{"compound": "Au5Ag4Al", "space_group": "P4/mmm", "system": "Pb substituting for Al, 1 in 4", "method": "DFT-r2SCAN", "near-Fermi-level density of states (DOS, window half-width ≈ 0.4 eV) [states/eV per atom]": 0.258}
{"compound": "Bi2Ag5O6", "space_group": "P-31m", "method": "DFT-r2SCAN", "near-Fermi-level density of states (DOS, window half-width ≈ 0.4 eV) [states/eV per atom]": 0.259}
{"compound": "Nb4Ta3", "space_group": "I4/mmm", "system": "Zr_Ta (site 1 of 2), substituted fraction x = 1/15", "method": "r2SCAN+SOC", "near-Fermi-level density of states (DOS, window half-width ≈ 0.4 eV) [states/eV per atom]": 1.362}
{"compound": "Ta3Ga2N", "space_group": "P4132", "method": "DFT-HSE06", "near-Fermi-level density of states (DOS, window half-width ≈ 0.4 eV) [states/eV per atom]": 0.316}
{"compound": "Mn3FeB4", "space_group": "Pm", "system": "Cu substituting for Fe, 1 in 4", "method": "DFT-r2SCAN", "near-Fermi-level density of states (DOS, window half-width ≈ 0.4 eV) [states/eV per atom]": 0.358, "spin polarization near the Fermi level [%]": -3.72, "total spin magnetic moment of the cell [Bohr magnetons]": 30.89, "largest local magnetic moment (spin contribution) [Bohr magnetons]": 2.366}
{"compound": "NpSi2", "space_group": "C2/c", "method": "DFT-HSE06", "near-Fermi-level density of states (DOS, window half-width ≈ 0.4 eV) [states/eV per atom]": 0.473, "largest local magnetic moment (spin contribution) [Bohr magnetons]": 3.687}
{"compound": "Ni3Sc3Mg2", "space_group": "P6_3/mcm", "system": "neutral Vac_Mg, cell size N_atoms = 32", "method": "DFT (LDA)", "near-Fermi-level density of states (DOS, window half-width ≈ 0.4 eV) [states/eV per atom]": 0.808}
{"compound": "Ga7Ag2Sr3", "space_group": "C2/m", "method": "MS0", "near-Fermi-level density of states (DOS, window half-width ≈ 0.4 eV) [states/eV per atom]": 0.366}